Simulation summary

ScInAl2N4 [P-4m2, #115] ((001) biaxial strain, ε = +1.6%) was studied in DFT (LDA), where its theoretical bandgap energy equals 1.9 eV.
Within DFT-PBEsol, Cd3HgSe2Te2 [P3m1, #156] is found to have a B_0 of 46 GPa.
Within PET-OMAD-S (machine-learned potential), NaIn3P2S2 [P-4m2, #115] is found to have a B_0 of 46 GPa.
Within PET-OMAD-S (machine-learned potential), Zr3Pd4As4 [I-42m] is found to have a shear modulus (VRH average) of 35.46 GPa, a Young's modulus (Voigt–Reuss–Hill average) of 96.09 GPa, an elastic stiffness c11 of 133.5 GPa, an elastic stiffness c12 of 93.19 GPa, an elastic stiffness c13 of 96.69 GPa and an elastic stiffness c33 of 157.8 GPa.
Ru7Al2 [P-3m1] (on the lattice of Fe7Al2) was studied in DFT-PBEsol, where its lowest Γ-point phonon frequency excluding acoustic modes (imaginary reported as negative) equals 98.73 1/cm.
CuPS3 [P42/mnm] (at 2 GPa) was studied in r2SCAN+D4, where its ε(0) equals 9.
HfMoSi [P-62m, #189] (constrained to the TaMoSi lattice) was studied in MS2, where its theoretical bandgap energy equals 0.0 eV.
VTa4NbC6 [P-3m1, #164] was studied in DFT-PBEsol, where its formation enthalpy equals -0.6 eV per atom.
Cd3BeSeTe3 [Pmm2, #25] was studied in PET-OMAD-S (machine-learned potential), where its formation enthalpy equals -0.4 eV per atom.
Within DFT-PBEsol, In5As2Sb3 [Imm2, #44] ((001) in-plane biaxial strain of -4.5%, no out-of-plane cell relaxation) is found to have a ΔE vs. the undeformed cell of 47.27 meV atom⁻¹ and a half-trace of the in-plane stress tensor (compression negative) of -5.840 GPa.
Within DFT (r2SCAN), Zn2PN3 [Cmc21] (+2% uniaxial strain along [100], other dimensions held) is found to have a lowest Γ-point phonon frequency excluding acoustic modes (imaginary reported as negative) of 128.5 1/cm, an average high-frequency dielectric constant of 5.052 and a long-wavelength index of refraction (isotropic average) of 2.248.
Sc2ZrN2 [Immm, #71] was studied in hybrid DFT (HSE06), where its formation enthalpy equals -1.6 eV per atom.
Within HSE06+D3(BJ), HfSnPtSe6 [R3, #146] (at a pressure of 4.5 GPa) is found to have a theoretical minimum direct band gap of 1.488 eV.
copper aluminum disulfide (CuAlS2) [P63/mmc, #194] was studied in RPA@r2SCAN, where its formation enthalpy equals -1.0 eV per atom.
Within DFT (LDA), SrZn3S4 [P4/mmm, #123] is found to have a formation enthalpy of -0.9 eV per atom.
Ni4BC [P4/mmm] was studied in OFR2, where its formation enthalpy equals 0.0 eV per atom.